DFT results

crystal & space group & case & method & result \\
\hline
ZnBeB2O5 & P21/c, No. 14 & temperature: 300 & Boltzmann equation in r2SCAN & mean lattice thermal conductivity at 300 K by the Boltzmann equation in r2SCAN 7.98 W/(m K); lattice thermal conductivity in r2SCAN at 300 K in the worst direction 6.58 W/(m K); ratio of the lattice thermal conductivity in r2SCAN at 300 K in the best direction to that in the worst 1.5; mean width of the phonons, as a share of their frequency, in r2SCAN at 300 K 1.3 %; share of the lattice thermal conductivity that is tunnelling between modes at 300 K by the Boltzmann equation in r2SCAN 5 % \\
Pt2SeS & P-4m2 & - & r2SCAN meta-GGA & net magnetic moment 0.00 μB per atom \\
barium tin fluoride (BaSnF4) & P4/nmm, No. 129 & - & r2SCAN+rVV10, calibrated & isomer shift of ¹¹⁹Sn 3.23 mm/s \\
BiSbS3 & P21/m, No. 11 & - & DFT (PBEsol) & volume 24.3 Å³ per atom \\
Cs3Pt2Ge2Cl & Cmcm, No. 63 & - & r2SCAN+rVV10 & volume 35.0 Å³ per atom \\
KRh2P2 & I4/mmm & wavelength: 633, thickness: 10 & r2SCAN+rVV10, from the optical spectrum & plasma energy of the free electrons 3.55 eV \\
Zr3TcOs2 intermetallic & P-3m1, No. 164 & - & isotropic Eliashberg theory in PBEsol & superconducting temperature by isotropic Eliashberg theory 0.0 K \\
Se2Cl2 & P21/c, No. 14 & - & r2SCAN+D4 & calculated least direct gap 2.37 eV \\